Computed values

interstitial H in amorphous In-Ga-Zn oxide (In:Ga:Zn = 1:1:2), charge +1, as a hydroxyl whose O is bonded to Zn at 2.05 Å, Zn at 2.06 Å, In at 2.37 Å, with the next O 2.81 Å from H by r²SCAN (remark: a learned potential made the glass; this method's wavenumbers just missed their lab check) => ω(O-H), harmonic stretch 3750 cm⁻¹, d(O–H) 0.966 angstrom, Bader charge of H 0.57 e
free-standing (001) slab of polar orthorhombic (Pca21) HfO₂ with 6 cation layers, polar axis c, with 1 × (O replaced by 2 F) on each face per 26 Å² cell, faces named by its polarization as cut by one-shot HSE06 on r2SCAN+rVV10 orbitals and geometries (remark: not checked against measurements; the film left that phase as it relaxed, and what it became depends on the search; rough, as the bare film leaves this phase) => substitution energy per O replaced with 2 F, relative to the clean slab, with HF as reactant and H₂O as by-product (negative if exothermic) -2.339 eV
gaseous TaFCl3⁻, singlet, anion of: trichlorofluorotantalum by ωB97X-D3(BJ) => Ta partial atomic charge (Hirshfeld) 0.19 e, F partial atomic charge (Hirshfeld) -0.27 e, Hirshfeld charge on each Cl atom -0.31 e
cyclo[C(CH₂CH₃)(SiH)CHCHCHCH] ring adsorbed on Si-terminated IrSi(011) (b < a < c setting) by optB88-vdW//rev-vdW-DF2 (remark: the same calculation in rev-vdW-DF2 missed its lab check) => ΔEf (vs. CH₄(g), SiH₄(g), H₂(g)) 4.87 eV